DFT results

diamond cubic Si [Fd-3m], Pt on Si's site next to S on Si's site, charge -1, spin 1/2, about Cs symmetry, nucleus: Pt with 4 Si at 2.35 to 2.79 Å and 1 S at 2.40 Å, part of the defect and with the most spin
functional: DD-PBE0 on HSE06 geometries
remark: transition-metal guests' couplings missed their lab check; this charge is never the stable one; much of the isotropic part may be the PAW potential's error; the orbital term is left out, and may be large
isotropic hfcc for ¹⁹⁵Pt: -193 MHz

3C-SiC [F-43m], Pt on Si's site, 3C polytype, charge -1, spin 3/2, about Td symmetry, nucleus: Pt with 4 C at 2.07 Å, part of the defect and with the most spin
functional: DD-PBE0 on HSE06 geometries
remark: transition-metal guests' couplings missed their lab check; much of the isotropic part may be the PAW potential's error; the orbital term is left out, and may be large
isotropic hfcc for ¹⁹⁵Pt: -417 MHz

monoclinic ZrO2 [P21/c], Pt on Zr's site, charge +1, spin 1/2, about C1 symmetry, nucleus: Pt with 6 O at 1.93 to 2.10 Å, part of the defect, 1.93 Å from the atom with the most spin
functional: r2SCAN on HSE06 geometries
remark: transition-metal guests' couplings missed their lab check; much of the isotropic part may be the PAW potential's error; the orbital term is left out, and may be large; in a test radical the isotropic part was over 25% off the all-electron value
isotropic hfcc for ¹⁹⁵Pt: -447 MHz